Calculated properties

CaSc₄Ga₅ [P4/mmm, No. 123], (110) slab, 7.1 Å film | r2SCAN-L | E_vac − EF 3.78 eV